Calculated properties

LDA gives a neutral Cd vacancy in CdGa2SiO6 (space group P-3m1) (40-atom cell, from the pure elements) (remark: doubtful: it includes the strain energy of another functional's geometry) a formation energy of 4.32 eV.

PBEsol predicts that a neutral Sc-on-Mg antisite in Mg3Sc6O (space group R-3m) (40-atom cell, from the pure elements) has a formation energy of -0.13 eV.

PBEsol predicts that a Ga-on-In substitution in ScNi₉In₂ (space group C2/m, monoclinic) (1 in 6) has a density of states within about 0.4 eV of the Fermi level of 1.143 states/eV per atom, a spin polarisation near the Fermi level of -17.00 %, a net spin moment of the cell of 5.667 μB and a largest spin moment on one atom of 0.266 μB.

mTASK predicts that a (10-10) film of MgIr₂Sn₂ (about 12 Å thick (on the ordered crystal's own axes)) has a density of states within about 0.2 eV of the Fermi level of 0.392 states/eV per atom.

PET-MAD-S 1.6 (machine-learned potential) predicts that a Li-on-Pd substitution in YPdZnGe₂ (space group I4̄m2, tetragonal) (1 in 5) has a substitution energy of 0.36 eV.

mBEEF gives Y2SSe2 (space group Immm) a mean electron effective mass of 0.50 electron masses.

SevenNet-l3i5 (machine-learned potential) gives a neutral Se monovacancy (site 4 of 5) in Pb₂Se₅ (space group P1, triclinic) (35-atom cell, Pb-rich) a formation energy of -0.08 eV.

MACE-MPA-0 (machine-learned potential) gives a Ti-on-vanadium substitution in a sheet of V₂CdBr₆ (1 in 10) a substitution energy of -0.60 eV.

PBEsol predicts that Ru₂Co(112̄0) (space group P6̄m2, hexagonal) (4.0 Å film) has a density of states within about 0.2 eV of the Fermi level of 1.369 states/eV per atom, a spin polarisation near the Fermi level of 7.30 % and a largest spin moment on one atom of 1.635 μB.

rev-vdW-DF2 predicts that Pd₄Ag₃(1 0 1) (space group I4/mmm, tetragonal) (8.3 Å film) (remark: doubtful: it includes the strain energy of another functional's geometry) has a surface energy of 1.60 J/m².

HSE06 gives the (001) surface of Ti2NbPd8 (space group C2/m) (6.0 Å film) a computed band gap of 0.00 eV.

r2SCAN+SOC gives a Hg-on-In substitution in Y₂IrIn (space group P4/mmm, tetragonal) (1 in 8) (remark: doubtful: it includes the strain energy of another functional's geometry) a substitution energy of 0.01 eV.

r2SCAN predicts that Ce substituting for La in monoclinic LaTaO4 (space group P21/c) (1 in 4) has a net spin moment of the cell of 1 μB and a largest spin moment on one atom of 0.927 μB.

PET-OMat-S (machine-learned potential) predicts that a neutral Ga monovacancy (site 4 of 4) in ordered In₀.₃₇₅Ga₀.₆₂₅P₀.₂₅As₀.₇₅ (space group C2, monoclinic) (32-atom cell, from the pure elements) has a formation energy of 3.02 eV.

r2SCAN gives V substituting for Al in B20 PtAl (space group P213) (1 in 32) a lattice constant a of 4.882 Å, a mean distance from the doped site to its 7 nearest neighbours of 2.602 Å and a change in volume per atom of 0.183 %.

MS0 gives K₂MnH₆ (space group Fm3̄m, cubic) (remark: doubtful: it includes the strain energy of another functional's geometry) a formation energy of -0.27 eV per atom.